DFT results

When C at the asymmetric 35.4° grain boundary (1 -4 1)/(-11 -4 5) (Σ27) in fcc Cu (lowest arrangement found, 9.83 solute atoms per nm²) is calculated with RPBE (remark: not checked against measurements; the solute changed the boundary's structure; a lower structure may exist), the mean E<sub>seg</sub> per solute from the lowest-energy site in bulk Cu, negative if bound is -1.34 eV.